NaAg4Ga2 (space group P42/mnm), (211) surface
functional: DFT-r2SCAN
surface energy: 0.76 J/m2

SrZrTeO6 (space group P312)
functional: the RPA on the rivals' mixture (on r2SCAN's orbitals)
energy above the rivals' mixture by the RPA: 34 meV per atom